Computed values

| Formula | Symmetry | Functional | Remark | Energy of mixing from GaN and AlN in the F-43m structure [meV/atom] |
|---|---|---|---|---|
| CuAu-ordered AlGaN2 | P-4m2 | PW91 | doubtful: it includes the strain energy of another functional's geometry | 1.770 |